Simulation summary

* KTi6Bi2 (P4/mmm): r2SCAN meta-GGA transport spin polarisation P_t (negative for minority spin) -2 %, ħω_p (minimum over directions) 1.89 eV, largest principal value of the plasma frequency tensor 2.09 eV, ρλ product 29.1 10⁻¹⁶ Ω m², resistivity × electron MFP, best axis 25.4 10⁻¹⁶ Ω m², ρ_0λ along the worst transport axis 41.1 10⁻¹⁶ Ω m²
* Cs₂RbH₃ (P3̄m1): r2SCAN meta-GGA heat of formation -0.26 eV/atom